First-principles data

Q: What does r2SCAN on r2SCAN+rVV10 geometries give for a surface Ir atom (bonded to O and 9 Ir, and to C and Co of the adsorbate; 1.2 Å below the adsorbate-free surface's top heavy atom) beside intact adsorbed Co(CO)3(NO) on Ir(111), with a quarter layer of O in fcc hollows (2×2) (coverage 0.98 per nm²) (remark: partly dissociated, with a bond stretched by over 18%; at best metastable, as a reacted form is lower)?
A: The Bader charge of Ir (ground state) is 0.20 e and the Bader charge of Ir (with the core hole, counting its charge) is 0.04 e.

Task: estimate the DFT-r2SCAN result for an extra Ir atom in amorphous SiOCN with 11% H (charge -1, mean over cells' lowest sites) (remark: the glass is a bond-switching model).
Answer: Bader charge of Ir -0.81 e and net spin moment 0.0 μB

Task: estimate the DFT-r2SCAN result for an excess Ir atom in non-crystalline Y₂O₃ (charge state +1, averaged over cells) (remark: a learned potential made the glass).
Answer: Bader charge of Ir (at the start of migration) 0.33 e, net spin moment (at the start of migration) 0.0 μB, distance from Ir to its nearest atom (at the start of migration) 2.01 Å and strain energy of the glass (at the start of migration) 1.42 eV

Task: estimate the DFT-r2SCAN result for an excess Ir atom in non-crystalline GeO₂ (charge state 0, averaged over cells) (remark: a learned potential made the glass).
Answer: Bader charge of Ir (at the start of migration) 0.54 e, net spin moment (at the start of migration) 1 μB, distance from Ir to its nearest atom (at the start of migration) 1.92 Å and strain energy of the glass (at the start of migration) 7.45 eV

Q: What does DFT-r2SCAN give for Ir diffusion via vacancies in Nb₄N₃ (I4/mmm, tetragonal) (on the Nb sublattice, in a pair with one Nb vacancy)?
A: The Bader charge of Ir (in the lowest state) is -0.52 e, the magnetic moment of Ir (in the lowest state) is 0 μB, the relaxation volume (in the lowest state) is -5.6 Å³ and the shortest Ir-N distance (in the lowest state) is 2.06 Å.

Q: What does DFT-r2SCAN give for Ir diffusing interstitially in W₂C (P3̄1m, trigonal)?
A: The Bader charge of Ir (at the transition state) is -0.74 e, the magnetic moment of Ir (at the transition state) is 0 μB, the relaxation volume (at the transition state) is 16.0 Å³, the shortest Ir-C distance (at the transition state) is 2.24 Å and the shortest Ir-W distance (at the transition state) is 2.36 Å.

Q: What does DFT-r2SCAN give for a substitutional Ir impurity at the Ta site in Ta₄N₅ (I4/m, tetragonal)?
A: The Bader charge of Ir is 0.24 e, the magnetic moment of Ir is 0 μB, the relaxation volume is 6.6 Å³ and the shortest Ir-N distance is 1.92 Å.